First-principles data

Task: estimate the SCAN+rVV10 result for F_O (next to 2 Ti) in trigonal Sr3ScTi2O9 [P-3m1, trigonal] (1 in every 18 substituted).
Answer: density of states within about 0.4 eV of the Fermi level 0.283 states/eV per atom

Task: estimate the PBEsol result for tetragonal CaZn4Al2 [I4/mmm, tetragonal].
Answer: density of states within about 0.4 eV of the Fermi level 0.391 states/eV per atom

Q: What does r2SCAN+rVV10+SOC give for neutral v_Te (site 4 of 4) in hexagonal W2TiMoTe8 [P-6m2, hexagonal] (36-atom supercell)?
A: The density of states within about 0.4 eV of the Fermi level is 0.140 states/eV per atom.

Task: estimate the HSE06 result for rhombohedral BaCaCuAl [R3m, rhombohedral].
Answer: density of states within about 0.4 eV of the Fermi level 0.744 states/eV per atom

Task: estimate the r2SCAN+SOC result for Sr_Y (next to 6 Ag and 4 Au) in tetragonal Y2AuAg3 [P4mm, tetragonal] (1 in every 8 substituted).
Answer: density of states within about 0.4 eV of the Fermi level 0.359 states/eV per atom

Task: estimate the PBEsol result for neutral Sr_i in orthorhombic SrPd4Si [Pmma, orthorhombic] (24-atom supercell).
Answer: density of states within about 0.4 eV of the Fermi level 0.404 states/eV per atom

Task: estimate the HSE06 result for Hf3PtAl3Ge2 [P31m].
Answer: density of states within about 0.4 eV of the Fermi level 0.484 states/eV per atom

Task: estimate the MVS result for neutral v_Ga (site 5 of 6) in monoclinic Ga6N5As [Cm, monoclinic] (24-atom supercell) (remark: doubtful: a label or description may not fit the structure that was computed).
Answer: density of states within about 0.4 eV of the Fermi level 0.113 states/eV per atom

Q: What does r²SCAN give for MgLa2Cu4Si3 [P-4m2]?
A: The density of states within about 0.4 eV of the Fermi level is 0.419 states/eV per atom.

Q: What does r2SCAN+SOC give for Hf substituting for Zr (11-fold site) in Zr6Bi2As [P31m] (1 in 18)?
A: The density of states within about 0.4 eV of the Fermi level is 0.756 states/eV per atom.

Q: What does PBEsol give for In_Mg in orthorhombic MgZn3Ga2 [Immm, orthorhombic] (1 in every 6 substituted)?
A: The density of states within about 0.4 eV of the Fermi level is 0.296 states/eV per atom.

Q: What does HISS give for tetragonal NbAgIn2 [P4/mmm, tetragonal]?
A: The density of states within about 0.4 eV of the Fermi level is 0.209 states/eV per atom.